Relaxed structures from a DFT study of the step O-H* + O-HfCl3* → (O)2HfCl2* + HCl (earlier: HfCl4 binds at O-H and loses Cl as HCl) on hydroxylated hexagonal La2O3(0001), with 10.0 OH per nm²

They can include metastable forms, forms that only their symmetry keeps from distorting, and reference structures, such as a clean host or a free molecule. Many lattices were held, and may come from another functional. Learned potentials proposed many of the starting structures, and made any amorphous part.

A slab (2 Cl, 10 H, 1 Hf, 36 La and 60 O atoms), relaxed in r2SCAN+rVV10 with the first 45 atoms held:
109
Lattice="11.7859 0 0 -5.893 10.2069 0 0 0 24" pbc="T T F"
O 1.963 1.134 4.75
O 5.892 1.134 4.75
O 9.82 1.134 4.75
O -0.001 4.536 4.75
O 3.927 4.536 4.75
O 7.856 4.536 4.75
O -1.966 7.938 4.75
O 1.963 7.938 4.75
O 5.892 7.938 4.75
La -0.001 2.267 5.353
La 3.928 2.267 5.353
La 7.856 2.267 5.353
La -1.965 5.67 5.353
La 1.963 5.67 5.353
La 5.892 5.67 5.353
La -3.93 9.072 5.353
La -0.001 9.072 5.353
La 3.928 9.072 5.353
O 3.926 0 6.856
O 7.855 0 6.856
O 11.784 0 6.856
O 1.962 3.402 6.856
O 5.891 3.402 6.856
O 9.82 3.402 6.856
O -0.002 6.805 6.856
O 3.926 6.805 6.856
O 7.855 6.805 6.856
La 1.96 1.131 8.335
La 5.888 1.131 8.335
La 9.817 1.131 8.335
La -0.005 4.533 8.335
La 3.924 4.533 8.335
La 7.853 4.533 8.335
La -1.969 7.936 8.335
La 1.96 7.936 8.335
La 5.888 7.936 8.335
O -0.004 2.265 8.991
O 3.924 2.265 8.991
O 7.853 2.265 8.991
O -1.968 5.668 8.991
O 1.96 5.668 8.991
O 5.889 5.668 8.991
O -3.933 9.07 8.991
O -0.004 9.07 8.991
O 3.924 9.07 8.991
O 1.946 1.159 10.749
O 5.883 7.896 10.661
O 5.891 1.086 10.77
O 9.831 1.201 10.767
O 7.77 4.539 10.791
O 3.98 4.569 10.843
O 1.927 7.907 10.878
O -1.89 7.906 11.025
O 0.011 4.554 11.231
La -4.042 9.093 11.422
La 0.045 9.113 11.425
La 0.014 2.131 11.539
La 3.908 2.244 11.472
La 7.846 2.253 11.466
La -2.097 5.592 11.511
La 2.087 5.659 11.545
La 5.901 5.764 11.504
La 4.009 9.119 11.452
O 5.912 9.967 12.632
O 7.685 7.055 12.897
O 5.84 2.801 13.038
O 4.088 7.235 12.985
O 2.449 3.307 13.117
O 3.743 0.288 13.189
O 8.129 0.268 13.222
O 9.207 3.352 13.157
H 5.947 3.641 13.555
O 0.076 8.695 13.82
O -1.619 5.91 13.87
O -0.049 2.194 14.031
O 1.75 5.95 13.985
O 5.919 5.207 14.191
La -2.168 8.108 14.174
La 0.058 4.45 14.471
La 5.878 7.731 14.497
La 5.851 0.793 14.596
La 2.01 1.329 14.641
La 9.636 1.479 14.631
La 2.23 8.142 14.59
La 3.686 4.616 14.735
La 8.166 4.837 14.8
O -4.177 9.287 15.154
O 4.255 9.48 15.445
O 4.199 2.286 15.631
O 7.479 2.463 15.572
O 3.842 6.693 15.946
O 1.753 3.714 16.036
O -3.534 6.904 15.992
O -1.72 3.68 16.053
O -1.771 9.279 16.334
H 4.664 9.293 16.311
O 1.183 9.667 16.251
H 3.946 2.11 16.549
H 7.452 2.418 16.535
H 4.212 6.981 16.787
H 1.711 3.341 16.923
H -0.962 9.149 16.85
H -1.598 3.699 17.007
Hf -3.712 8.585 17.017
H 1.64 9.92 17.057
O 6.032 8.275 17.259
Cl 1.778 0.93 17.633
H 5.769 8.053 18.158
Cl -2.952 7.931 19.223

A slab (2 Cl, 10 H, 1 Hf, 36 La and 60 O atoms), relaxed in rev-vdW-DF2 with the first 45 atoms held:
109
Lattice="11.7859 0 0 -5.893 10.2069 0 0 0 24" pbc="T T F"
O 1.963 1.134 4.75
O 5.892 1.134 4.75
O 9.82 1.134 4.75
O -0.001 4.536 4.75
O 3.927 4.536 4.75
O 7.856 4.536 4.75
O -1.966 7.938 4.75
O 1.963 7.938 4.75
O 5.892 7.938 4.75
La -0.001 2.267 5.353
La 3.928 2.267 5.353
La 7.856 2.267 5.353
La -1.965 5.67 5.353
La 1.963 5.67 5.353
La 5.892 5.67 5.353
La -3.93 9.072 5.353
La -0.001 9.072 5.353
La 3.928 9.072 5.353
O 3.926 0 6.856
O 7.855 0 6.856
O 11.784 0 6.856
O 1.962 3.402 6.856
O 5.891 3.402 6.856
O 9.82 3.402 6.856
O -0.002 6.805 6.856
O 3.926 6.805 6.856
O 7.855 6.805 6.856
La 1.96 1.131 8.335
La 5.888 1.131 8.335
La 9.817 1.131 8.335
La -0.005 4.533 8.335
La 3.924 4.533 8.335
La 7.853 4.533 8.335
La -1.969 7.936 8.335
La 1.96 7.936 8.335
La 5.888 7.936 8.335
O -0.004 2.265 8.991
O 3.924 2.265 8.991
O 7.853 2.265 8.991
O -1.968 5.668 8.991
O 1.96 5.668 8.991
O 5.889 5.668 8.991
O -3.933 9.07 8.991
O -0.004 9.07 8.991
O 3.924 9.07 8.991
O 5.88 7.9 10.665
O 5.891 1.084 10.775
O 1.949 1.161 10.754
O 9.83 1.201 10.773
O 7.768 4.538 10.799
O 3.983 4.566 10.848
O 1.928 7.906 10.882
O -1.896 7.905 11.022
O 0.01 4.556 11.251
La -4.041 9.096 11.425
La 0.042 9.108 11.43
La 0.014 2.132 11.548
La 3.911 2.244 11.481
La 7.844 2.252 11.475
La -2.1 5.596 11.522
La 5.899 5.768 11.51
La 4.006 9.12 11.457
La 2.089 5.659 11.558
O 5.91 9.968 12.647
O 7.678 7.07 12.905
O 5.848 2.78 13.049
O 4.086 7.241 12.993
O 2.463 3.309 13.136
O 3.733 0.287 13.207
O 8.13 0.262 13.24
O 9.197 3.352 13.172
H 5.941 3.644 13.556
O 0.07 8.694 13.824
O -1.635 5.912 13.89
O -0.046 2.202 14.037
O 1.752 5.953 13.996
O 5.913 5.197 14.178
La -2.179 8.114 14.201
La 0.054 4.457 14.492
La 5.879 7.739 14.502
La 5.852 0.792 14.608
La 9.641 1.48 14.644
La 2.233 8.146 14.607
La 2.014 1.334 14.66
La 3.681 4.618 14.765
La 8.157 4.83 14.818
O -4.187 9.295 15.183
O 4.253 9.489 15.475
O 7.485 2.448 15.608
O 4.202 2.284 15.663
O 3.854 6.695 15.967
O -3.59 6.896 16.01
O -1.717 3.686 16.077
O 1.744 3.73 16.064
H 4.679 9.294 16.346
O 1.146 9.631 16.284
O -1.773 9.247 16.365
H 3.945 2.096 16.589
H 7.455 2.411 16.582
H 4.234 6.995 16.812
H -0.936 9.124 16.859
H 1.701 3.346 16.959
H -1.599 3.698 17.042
Hf -3.728 8.581 17.058
H 1.617 9.892 17.092
O 6 8.315 17.321
Cl 1.799 0.948 17.657
H 5.726 8.145 18.238
Cl -2.956 7.917 19.261

A slab (2 Cl, 10 H, 1 Hf, 36 La and 60 O atoms), relaxed in PBEsol with the first 45 atoms held:
109
Lattice="11.7859 0 0 -5.893 10.2069 0 0 0 24" pbc="T T F"
O 1.963 1.134 4.75
O 5.892 1.134 4.75
O 9.82 1.134 4.75
O -0.001 4.536 4.75
O 3.927 4.536 4.75
O 7.856 4.536 4.75
O -1.966 7.938 4.75
O 1.963 7.938 4.75
O 5.892 7.938 4.75
La -0.001 2.267 5.353
La 3.928 2.267 5.353
La 7.856 2.267 5.353
La -1.965 5.67 5.353
La 1.963 5.67 5.353
La 5.892 5.67 5.353
La -3.93 9.072 5.353
La -0.001 9.072 5.353
La 3.928 9.072 5.353
O 3.926 0 6.856
O 7.855 0 6.856
O 11.784 0 6.856
O 1.962 3.402 6.856
O 5.891 3.402 6.856
O 9.82 3.402 6.856
O -0.002 6.805 6.856
O 3.926 6.805 6.856
O 7.855 6.805 6.856
La 1.96 1.131 8.335
La 5.888 1.131 8.335
La 9.817 1.131 8.335
La -0.005 4.533 8.335
La 3.924 4.533 8.335
La 7.853 4.533 8.335
La -1.969 7.936 8.335
La 1.96 7.936 8.335
La 5.888 7.936 8.335
O -0.004 2.265 8.991
O 3.924 2.265 8.991
O 7.853 2.265 8.991
O -1.968 5.668 8.991
O 1.96 5.668 8.991
O 5.889 5.668 8.991
O -3.933 9.07 8.991
O -0.004 9.07 8.991
O 3.924 9.07 8.991
O 5.879 7.901 10.639
O 5.893 1.081 10.743
O 1.962 1.159 10.719
O 9.816 1.197 10.736
O 7.774 4.543 10.764
O 3.979 4.573 10.809
O 1.925 7.904 10.848
O -1.898 7.902 10.99
O 0.013 4.564 11.226
La 3.916 2.251 11.438
La 7.842 2.257 11.431
La -4.053 9.097 11.391
La 0.039 9.104 11.382
La 4.013 9.119 11.419
La 0.012 2.113 11.491
La -2.097 5.594 11.476
La 2.09 5.659 11.513
La 5.903 5.769 11.466
O 5.904 10.039 12.506
O 7.663 7.054 12.84
O 5.855 2.805 12.979
O 4.09 7.259 12.951
O 2.485 3.304 13.084
O 9.199 3.339 13.115
O 3.755 0.295 13.154
O 8.097 0.289 13.209
H 5.928 3.677 13.494
O 0.062 8.683 13.748
O -1.65 5.895 13.837
O 1.761 5.934 13.947
O -0.033 2.204 13.975
O 5.905 5.178 14.125
La -2.185 8.1 14.109
La 0.054 4.443 14.409
La 5.873 0.8 14.48
La 5.875 7.677 14.478
La 2.218 8.132 14.536
La 2.031 1.333 14.568
La 9.654 1.477 14.562
La 3.668 4.596 14.707
La 8.161 4.807 14.734
O -4.192 9.29 15.064
O 4.192 9.466 15.365
O 7.514 2.403 15.52
O 4.21 2.258 15.554
O 3.845 6.68 15.878
O -3.648 6.88 15.888
O -1.722 3.676 15.967
O 1.742 3.681 15.961
H 4.682 9.267 16.21
O 0.987 9.545 16.204
O -1.762 9.06 16.32
H 3.923 2.043 16.468
H 7.467 2.387 16.492
H -0.816 9.077 16.618
H 4.199 7.024 16.718
H 1.716 3.253 16.838
H -1.607 3.681 16.931
Hf -3.715 8.569 16.927
H 1.438 9.828 17.017
O 5.971 8.398 17.103
Cl 1.985 0.938 17.541
H 5.766 8.105 18.009
Cl -3.425 7.827 19.21
